Computed values

cubic Cu$_3$Au in Pm$\bar{3}$m, (001) APB, fault vector 1/2[110] by PBEsol on r2SCAN geometries (remark: the same calculation in r2SCAN missed its lab check) => planar fault energy 36.9 mJ/m²
Hf in P63/mmc, I2 stacking fault on (0001), under 3% tensile strain along the plane's normal, counting the work against that constant stress by LDA on r2SCAN geometries (remark: not checked against measurements) => planar fault energy 303 mJ/m²
cubic Cu (copper) in Fm$\bar{3}$m, intrinsic stacking fault (ISF) on (111), ε$_∥$ = +2% (biaxial, in-plane, tension positive) by PBEsol on r2SCAN geometries (remark: not checked against measurements) => planar fault energy 54.3 mJ/m²
tetragonal CuAu in P4/mmm, coherent twin interface on the (111) plane by LDA on r2SCAN geometries (remark: not checked against measurements) => planar fault energy 8.0 mJ/m²